Computed values

tetragonal K3NbO8 [I-42m, tetragonal] by r2SCAN (remark: doubtful) -> reciprocal of the direction-averaged inverse hole effective mass 4.336 mₑ
monoclinic Ba2LaNbO6 [C2/m, monoclinic] by GW (G0W0@PBEsol) -> theoretical direct band gap 4.721 eV
monoclinic SbB3O6 [C2, monoclinic] by PBEsol -> static relative permittivity 8.9
ZrTaMn [Imma], -3% biaxial strain in the (010) plane by PET-OMAD-S (machine-learned potential) -> atomic volume 16.1 Å³ per atom